Simulation summary

An O atom (bonded to 1 In and 2 Ga; 3.00 Å from the defect) at an O vacancy (charge 0; the missing O was bonded to 1 In and 3 Ga; nearest metals Ga at 1.6 Å, Ga at 1.7 Å, Ga at 2.3 Å, In at 2.7 Å and Ga at 3.2 Å) in amorphous ternary oxide containing indium and gallium in a mole ratio of 1 to 2 was studied in r²SCAN (remark: not checked against measurements; a learned potential made the glass; with the core hole its sign may differ), where its O 1s BE shift (initial state only) vs. mean O BE of the defect-free film equals -0.39 eV and its initial-state O 1s core-level shift (CLS) from the same atom's binding energy in the pristine structure equals -0.17 eV.
The Ga vacancy adjacent to W substituting for In in IGZO (P2/m, #10) (Ga and Zn ordered in rows, charge -1, spin 1/2, on the In site with 6 O at a mean 2.19 Å, about C1 symmetry, nucleus: O with 1 W at 2.00 Å, 1 Ga at 2.09 Å and 2 In at 2.27 to 2.31 Å, 2.0 Å from the atom with the most spin) was studied in r2SCAN on HSE06 geometries (remark: sensitive to the k-mesh; in a test radical the isotropic part was over 25% off the all-electron value), where its a$_{iso}$(¹⁷O) equals -5.71 MHz and its A$_{dip}$(¹⁷O) (A∥ = A$_{iso}$ + 2A_dip) equals -5.26 MHz.
Within PBEsol on HSE06 geometries, Br substituting for O in bixbyite indium(III) oxide (charge +2, spin 1/2, about C1 symmetry, nucleus: Br with 1 O at 2.36 Å and 4 In at 2.48 to 2.97 Å, part of the defect, 2.36 Å from the atom with the most spin) is found to have an eQV_zz/h for the bromine-79 nucleus of 191 MHz and a net unpaired spin inside the atomic Voronoi polyhedron of 0.226 electrons.
rocksalt-structured AlN with 12.5% of its cation sites taken by Mg and 12.5% by Zr (zero external stress, random alloy modelled by one Al$_{36}$Mg$_6$Zr$_6$N$_{48}$ SQS) was studied in HSE06 on r2SCAN+rVV10 geometries (remark: the same calculation in r2SCAN+rVV10 missed its lab check), where its energy relative to the wurtzite phase equals 230.5 meV per formula unit.
Within B3LYP-D4/C-PCM with no outer waters, [TaO(C$_6$H$_4$NO$_2$)(OH)$_3$]⁻ in aqueous solution (distorted octahedral, singlet, ligand bound by 1 carboxyl O and 1 ring N; ligand, in any protonation state: picolinate) is found to have a bond distance between the tantalum centre and the carboxyl O donor atom of 2.152 Å, a Ta–N(ring) bond length of 2.455 Å, a bond length R(Ta–O$_{oxo}$) of 1.787 Å, a minimum tantalum–oxygen bond length to an OH ligand of 1.988 Å and a longest Ta–OH bond length of 1.993 Å.
Si substituting for Zn adjacent to Cu substituting for Zn in wurtzite zinc oxide (P6$_3$mc, #186) (lowest-energy configuration for each charge state) was studied in HSE (remark: not checked against measurements), where its ΔE$_f$ (q = +1, E$_F$ = E$_{VBM}$) at a hydrostatic volume change ΔV/V$_0$ = -1.5% equals 4 meV, its ΔE$_f$ (q = +1, E$_F$ = E$_{VBM}$) at a hydrostatic volume change ΔV/V$_0$ = +1.5% equals -13 meV, its ΔE$_{form}$ (-2% biaxial strain, (001) plane, q = +1, E$_F$ at VBM) equals 15 meV, its ΔE$_{form}$ (+2% biaxial strain, (001) plane, q = +1, E$_F$ at VBM) equals -74 meV, its formation enthalpy change of the defect in charge state +1 with uniaxial loading along [100] to -1% strain, preferred orientation, Fermi energy at the valence-band edge equals 7 meV and its formation enthalpy change of the defect in charge state +1 with uniaxial loading along [100] to +1% strain, preferred orientation, Fermi energy at the valence-band edge equals -14 meV.
Within r2SCAN+rVV10, an S vacancy with added Cl near the interface of amorphous Al2O3 on monolayer MoS2 (1.5 Å into the monolayer MoS2 from interface 1) (remark: one site in one model; not checked against measurements) is found to have a reaction energy for passivation exchanging atoms with gas-phase Cl$_2$, Fermi level at mid-gap of monolayer MoS$_2$, exothermic negative of -2.52 eV and a passivation reaction energy (negative if exothermic) from HCl, releasing 1/2 H2 (Fermi level at mid-gap of monolayer MoS2) of -1.56 eV.
An O atom (bonded to 2 In and 2 Zn; to 1 In and 2 Zn without the defect; 2.81 Å from the defect) at an O vacancy holding one H (charge +1; as H on metal; the missing O was bonded to 2 In and 2 Zn; nearest metals Zn at 1.5 Å, In at 2.2 Å, In at 2.3 Å, Zn at 2.3 Å and Zn at 3.4 Å) in amorphous In-Ga-Zn-O (In:Ga:Zn = 3:1:1) was studied in r²SCAN (remark: such values missed their lab check; a learned potential made the glass), where its C_Q(¹⁷O) equals 3.66 MHz and its EFG asymmetry parameter η equals 0.70.
The Ga vacancy adjacent to In substituting for Ga in hexagonal gallium nitride (charge 0, spin 3/2, about Cs symmetry, nucleus: In with 4 N at 2.06 to 2.15 Å, part of the defect, 3.22 Å from the atom with the most spin) was studied in DD-PBE0 on HSE06 geometries, where its NQCC of ¹¹⁵In equals -148 MHz and its net unpaired spin inside the atomic Voronoi polyhedron equals -0.002 electrons.
Within r2SCAN with HSE06 band edges, Sn on Ti's site in rhombohedral BaTiO3 (R3m) is found to have a sole stable charge state of 0.00 e.
Within harmonic transition-state theory on r2SCAN+rVV10//rev-vdW-DF2, H transfer to the surface (SiH$_2$I$_2$* → SiHI$_2$* + H*) on the Si-terminated NbSi$_2$(10$\bar{1}$2) slab with a preadsorbed I layer of 5.2 atoms nm⁻² (A = 1.53 nm²) (remark: the same calculation in rev-vdW-DF2 missed its lab check on clean surfaces' barriers; the surface itself rearranges) is found to have a log10(k$_1$/s⁻¹), forward step, T = 200 °C of 4.7, a log10(k$_1$/s⁻¹), forward step, T = 300 °C of 6.0, a log10(k$_1$/s⁻¹), forward step, T = 400 °C of 6.9 and a log₁₀(k_−1/s⁻¹), reverse step, per site with θ = 1 for each reacting adsorbate, T = 300 °C of 4.7.
Within HSE06-D3(BJ)//r2SCAN+rVV10, the reaction N-H* + AlH3(NMe3) → N-AlH2(NMe3)* + H2 (first ligand exchange) on AlN(10$\bar{1}$0) with every surface Al capped by one NH$_2$ and every surface N by one H (simulation cell of area 0.93 nm²) (remark: r2SCAN+rVV10 missed its lab check on barriers; a higher saddle may lie on the way; a lower path may exist) is found to have an E$_{act}$ (adsorbed reactants → TS) of 1.10 eV and a ΔE‡ relative to separated reactants of -0.01 eV.
Cu substituting for In in zinc-blende indium phosphide (F$\bar{4}$3m, #216) (total magnetic moment 1 μB for q = -1 and 0 μB for q = -2) was studied in r²SCAN (remark: from an extrapolated curve; such barriers missed their lab check, and real ones can be far lower), where its height of the crossing point above the initial-state minimum in the configuration coordinate diagram, hole capture at q = -2 equals 0.67 eV.
an O vacancy with added F near the interface of amorphous La2O3 on amorphous SiO2 (2.4 Å into the amorphous La2O3 from interface 1) was studied in HSE (remark: one site in one model; a lower structure may be missing; not checked against measurements), where its passivation reaction energy referenced to F$_2$ molecules, with the Fermi level at mid-gap of amorphous La$_2$O$_3$ (negative = exothermic) equals -5.28 eV and its DFT reaction energy of HF passivation with 1/2 H$_2$ by-product, E$_F$ at mid-gap in amorphous La$_2$O$_3$ (negative values exothermic) equals -2.37 eV.
Within HSE06 ΔSCF on r2SCAN geometries, an O atom (neighbours Ga at 1.85 Å (which has 5 O), In at 2.05 Å (5 O), In at 2.12 Å (5 O); 2.39 Å from the defect) at an O vacancy (charge +2; the missing O was bonded to 3 In and 1 Ga; nearest metals In at 2.2 Å, Ga at 2.2 Å, In at 2.3 Å, In at 2.5 Å and In at 3.3 Å) in amorphous ternary oxide containing indium and gallium in a mole ratio of 3 to 1 (remark: not checked against measurements; a learned potential made the glass; the structure isn't a minimum in HSE06; without the cell's charged background, about 0.2 eV higher per unit of positive charge) is found to have an O 1s core-level shift (CLS) from the mean O binding energy in the pristine film of 0.49 eV.
Cl substituting for Si at the metastable form of the coincidence interface of Si-terminated NiSi2(111) with N-terminated TiN(111) (solute coverage 1 atom per 0.88 nm², 7:12 coincidence cell, 10.9° rotation, TiN strained -2.8% and -2.8%) was studied in GGA-PBEsol (remark: the same calculation in r2SCAN missed its lab check; an idealized interface, with no sites tried inside the TiN; the clean interface may be only metastable; the conductor would break within itself first; the fracture surfaces are metastable), where its Rice-Wang change in work of separation per solute atom, solute on the NiSi$_2$ fracture surface (negative if embrittling) equals -2.86 eV.